{"formula": "4H-SiC", "case": "Ir_Si, 4H structure, h site of the Si sublattice, defect charge +1, 1 × 10^20 defects per cm³, scattering by free carriers omitted, mean over directions", "xc": "r2SCAN + T-matrix and Boltzmann transport", "remark": "this method missed its lab check on dopants that give free carriers; the defect's scattering is probably a little low", "reduction of the lattice thermal conductivity at 300 K [%]": 68, "added thermal resistivity at 300 K [m K/kW]": 4.9}